formula, symmetry, case, functional, highest power factor over relaxation time (300 K) [×10¹⁰ W/(m K² s)], highest power factor over relaxation time (600 K) [×10¹⁰ W/(m K² s)], highest power factor over relaxation time (900 K) [×10¹⁰ W/(m K² s)]
tetragonal Si₂BAs, #122, n-type conduction, HSE06 + SOC, 9.4, 22, 36